Calculated properties

| Crystal | Case | Theory | Remark | Result |
|---|---|---|---|---|
| platinum on the silicon site near the SiO2/silicon(001) interface | 3.6 Å from interface 1 on the Si side | HISS | one site in one model; one charge is only metastable | energy of the +2/+1 charge transition level above the valence-band maximum of silicon -0.33 eV; energy of the -1/-2 charge transition level above the valence-band maximum of silicon 1.56 eV |
| Si vacancy decorated with 2 H atoms near the interface of Si3N4 on Si(001) | 1.2 Å from interface 1 on the Si side | DFT-r2SCAN | one site in one model; one charge is only metastable; the same calculation in HSE06 missed its lab check | energy of the -1/-2 charge transition level above the valence-band maximum of silicon 1.23 eV |
| H interstitial near the interfaces of HfO2 on SiO2 on Si(001) | 1.4 Å inside amorphous SiO2 from interface 1 between SiO2 and the upper (001) surface of Si, coordinated by 2 Si (q = +1) or 1 Si (q = -1) | HISS | one site in one model; its rebonding leaves an atom further out short of a bond; its depth differs with its charge; the same calculation in HSE06 missed its lab check | energy of the +1/0 charge transition level above the valence-band maximum of silicon 0.75 eV |
| titanium on the silicon site near the Si4O5N2/silicon(001) interface | 3.1 Å from interface 1 on the Si side | TASK | one site in one model | energy of the 0/-1 charge transition level above the valence-band maximum of silicon 0.85 eV |
| H interstitial near the interfaces of Hf0.5Zr0.5O2 on SiO2 on Si(001) | 0.6 Å deep in amorphous SiO2, measured from interface 2, its first interface with Hf0.5Zr0.5O2, bonded to 1 O when charged +1, to 1 Hf when charged -1 | DFT-HSE06 | one site in one model; one charge is only metastable; the H stays a proton, with its electrons on the stack's own atoms; its depth differs with its charge; this method missed its lab check | energy of the 0/-1 charge transition level above the valence-band maximum of silicon -0.36 eV; separation of the Si conduction-band bottom from the 0/-1 charge-state transition level, E_CBM − ε 1.49 eV; (0/-1) charge transition level above the VBM of amorphous SiO2 3.16 eV; thermodynamic transition level (0/-1), energy below the conduction band minimum of amorphous SiO2 4.31 eV; (0/-1) charge transition level above the VBM of amorphous Hf0.5Zr0.5O2 2.74 eV; thermodynamic transition level (0/-1), energy below the conduction band minimum of amorphous Hf0.5Zr0.5O2 2.57 eV |
| O interstitial close to the Si(001)/HfO2 interface | interface 2 (lower (001) face of Si, against HfO2), 0.9 Å into the Si, coordinated by 2 Si in charge state 0 and by 2 Si in charge state -2 | DFT-r2SCAN | one site in one model; one charge is only metastable; its rebonding leaves an atom further out short of a bond; the same calculation in HSE06 missed its lab check | energy of the 0/-1 charge transition level above the valence-band maximum of silicon 3.09 eV |